Computed values

Calculations on NiCoOF3 (Pmn2_1) with r²SCAN+U yield a decomposition energy ΔEd (compound minus competing phases) of 42 meV per atom.